First-principles data

Compound & System & Theory & Shortest bond from adsorbate Rh to surface Rh [Å] & Shortest bond from adsorbate C to surface Rh [Å] & Longest Rh-C bond length within the adsorbate [Å] & Longest C-C bond length within the adsorbate [Å] \\
\hline
Rh(CH$_2$CHCH$_2$)$_3$* on O-precovered Rh(211), 7.9 O nm⁻² & 1.78 nm² cell & rev-vdW-DF2 & 2.75 & 2.10 & 2.32 & 1.49 \\